tantalum chromium carbide TaCrC in P4/mmm by r²SCAN => mean atomic volume 12 Å³ per atom
cobalt manganese sulfide CoMn<sub>2</sub>S<sub>3</sub> in I-42d by r2SCAN+U+rVV10 => magnetization M 0.3 μB/atom
ordered Li<sub>2</sub>BaFeAlAs<sub>2.75</sub>P<sub>0.25</sub> in Cmm2 by r²SCAN => enthalpy of formation -0.8 eV atom⁻¹
zinc-blende aluminum monophosphide in F-43m by r²SCAN => mean atomic volume 21 Å³ per atom
SrCo6O11 in P63/mmc by r2SCAN+U => E(lowest non-FM order) − E(FM) -4.9 meV per magnetic atom
ScHfMn<sub>2</sub>Be<sub>2</sub> intermetallic in Imm2, spin polarisation off by r²SCAN => mean atomic volume 13 Å³ per atom
NbMoFeRu<sub>3</sub>ZnSn in P4/nmm by PBEsol => mean atomic volume 14 Å³ per atom
MnFe2F8 in Fmmm by r2SCAN+U => calculated E<sub>g</sub> (direct) 1.25 eV
Ca5PtSi2 in I4/mcm, (101) surface by PBEsol => surface energy per unit area 0.8 J m⁻²
thallium molybdenum selenide Tl<sub>2</sub>MoSe<sub>4</sub> in Pma2 by r²SCAN => mean atomic volume 26 Å³ per atom
Y2Co2Se5 in Cm by r2SCAN+rVV10 => mean atomic volume 25 Å³ per atom
LiAl(CO<sub>3</sub>)<sub>2</sub> in R-3 by r²SCAN => compression modulus 88 GPa
triclinic rubidium niobate by r²SCAN => compression modulus 45 GPa
titanium chromium arsenide TiCrAs in P-62m by PBEsol with the coupling to phonons => γ 5.03 mJ/(mol K²)
Ba3ZrO5 in Immm by r²SCAN => magnetization M 0.0 μB/atom
BiMnO3 in Cc by HSE06+D3 => mean atomic volume 14 Å³ per atom
ordered Rb<sub>0.5</sub>Li<sub>0.5</sub>NO<sub>3</sub> in Pc by HSE06 => calculated E<sub>g</sub> (direct) 5.35 eV
ZrMn<sub>2</sub>Pd<sub>3</sub> intermetallic in P-3m1, (20-21)-oriented surface by r²SCAN => surface energy per unit area 1.5 J m⁻²
Mg2CrO4 in Pbcm by r²SCAN => modulus of rigidity 76 GPa, Young's modulus E 194 GPa
indium gallium germanide InGa<sub>2</sub>Ge<sub>3</sub> in P3m1 by r²SCAN => enthalpy of formation 0.0 eV atom⁻¹
lanthanum nickel arsenide La<sub>5</sub>Ni<sub>2</sub>As in C2/c by r²SCAN => calculated VBM–CBM gap 0.0 eV
NiGe<sub>2</sub>O<sub>6</sub> in P4<sub>2</sub>/mnm by r2SCAN+U => compression modulus 250 GPa
niobium bismuth antimonide Nb<sub>6</sub>BiSb in F4<sub>1</sub>32, (100)-oriented surface by r²SCAN => surface energy per unit area 2.0 J m⁻²
barium nickel indium oxide BaNiInO<sub>4</sub> in Pmmn by r2SCAN+U => mean atomic volume 15 Å³ per atom